Simulation summary

amorphous InGaZnO4 of low density (4.75 g/cm³), O atom (bonded to 2 In and 1 Zn; 3.96 Å from the defect) at an O vacancy holding one H (charge -1; as H on metal; the missing O was bonded to 2 In, 1 Ga and 1 Zn; nearest metals In at 1.7 Å, Ga at 2.0 Å, In at 2.4 Å, Zn at 2.7 Å and Zn at 3.4 Å) by LAK on r²SCAN geometries (remark: such values missed their lab check; a learned potential made the glass; it may ionize in a larger cell; metals trap two of the electrons, and in HSE06 such forms are almost never as stable as charge +1) -> ¹⁷O quadrupolar coupling constant C_Q 4.34 MHz
non-crystalline In–Ga–Zn oxide with [In]:[Ga]:[Zn] = 2:3:1, O atom (bonded to 2 In and 1 Ga; 3.65 Å from the defect) at interstitial H (charge -1; as a hydroxyl; nearest metals Zn at 2.2 Å, In at 2.4 Å, In at 2.6 Å, In at 2.8 Å and Ga at 3.3 Å) by HSE06 on r²SCAN geometries (remark: such values missed their lab check; a learned potential made the glass; metals trap two of the electrons, and in HSE06 such forms are almost never as stable as charge +1) -> ¹⁷O quadrupolar coupling constant C_Q 5.93 MHz
non-crystalline In–Ga–Zn oxide with [In]:[Ga]:[Zn] = 3:1:1, O atom (bonded to 3 In and 1 Ga; to 2 In and 1 Ga without the defect; 3.04 Å from the defect) at an O vacancy holding one H (charge -1; as H on metal; the missing O was bonded to 2 In and 2 Zn; nearest metals Zn at 1.7 Å, Zn at 1.9 Å, In at 2.4 Å, Zn at 2.5 Å and Ga at 3.2 Å) by LAK on r²SCAN geometries (remark: such values missed their lab check; a learned potential made the glass; it may ionize in a larger cell; metals trap two of the electrons, and in HSE06 such forms are almost never as stable as charge +1; includes a lasting rearrangement of the glass) -> ¹⁷O quadrupolar coupling constant C_Q 3.43 MHz
a-Ga₂O₃, O atom (bonded to 3 Ga at 1.81 to 1.96 Å), pristine, quenched model 8 by r²SCAN with semicore states (remark: such values missed their lab check; a learned potential made the glass) -> ¹⁷O quadrupolar coupling constant C_Q 5.83 MHz